Calculated properties

CuZn(110)/W-terminated W₂B(001) (CuAl2 type); r2SCAN+rVV10; work of separation 3.94 J/m²; work of adhesion (at most twice the metal's surface energy) 3.23 J/m²; contact angle 0 degrees; spacing 2.22 Å
P63/mmc Be(10-11) on Ia-3 Lu2O3(110); r2SCAN+rVV10 (remark: this method failed a lab check: work of separation); work of separation 1.40 J/m²
Pt(111)/Ta-terminated TaB₂(0001) (aluminium diboride type); r2SCAN+rVV10 (remark: this method failed its lab check); work of separation 6.04 J/m²; work of adhesion (at most twice the metal's surface energy) 4.20 J/m²; contact angle 0 degrees
AlGaAs₂(100) (P-4m2) [zincblende (110)]/BaHBr(101) (P4/nmm); r2SCAN+rVV10; work of separation 0.73 J/m²; shortest distance across 1.72 Å; interface dipole 1.49 eV